Crystal; Symmetry; System; Method; Remark; Result
Ag1 Ga1 Mg1 Se3; Cm, no. 8; -; hybrid DFT (HSE06); -; "HSE06 hole complexity factor 3.9; hole mass m_h along the lowest-mass direction with the HSE06 hybrid functional 0.30 m0; HSE06-calculated hole mass m_h along the highest-mass direction 10.75 m0; min[E_VB1(k) − E_VB2(k)] for the top two valence bands near the VBM (HSE06) 0.58 eV; assured valence-band Fermi surface complexity factor N_v*K* from HSE06 3.4; assured HSE06 hole DOS effective mass 1.73 m0"
Au2 Mg3 Zn1; Cmmm, no. 65; -; DFT (r2SCAN); with spin-orbit coupling; decomposition energy (negative if stable) 31 meV/atom
Ce1 Mg1 N2; R-3m, no. 166; -; DFT (r2SCAN); -; "degree of elongation of the equilibrium particle shape 1; flatness of the Wulff polyhedron 1.07; Wulff area ratio A_{hkl}/A_total for the dominant form 95 %; area-weighted mean surface energy from the Wulff construction 0.795 J/m²; formation energy of a 5-nanometer particle -1.168 eV per atom; sphericity of the equilibrium crystal shape 0.83"
Br1 Tb1; R-3m, no. 166; -; r2SCAN+rVV10; -; "degree of elongation of the equilibrium particle shape 1; flatness of the Wulff polyhedron 4.63; Wulff area ratio A_{hkl}/A_total for the dominant form 70 %; area-weighted mean surface energy from the Wulff construction 0.27 J/m²; formation energy of a 5-nanometer particle -1.367 eV per atom; sphericity of the equilibrium crystal shape 0.65"
Hf2 Nb1 Si2; P4/mbm, no. 127; (111) facet; DFT (r2SCAN); -; surface energy 2.39 J/m²
Hf2CSe MAX phase; -; -; r2SCAN+rVV10; -; ΔE_f -1.35 eV per atom
Ti2FeRu2Rh3B2; Pbam; (210) surface; DFT (r2SCAN); -; surface energy 2.60 J/m²
Co2Ta9S6; P-62m; -; r2SCAN+rVV10; -; compression modulus 142 GPa